Computed values

Compound	Case	Functional	Lowest Hirshfeld spin population on one isopropyl ligand	Highest Hirshfeld spin population on one isopropyl ligand
gaseous BH(iPr)2⁺	doublet, cation of: diisopropylborane	ωB97X-D3(BJ)	0.39	0.42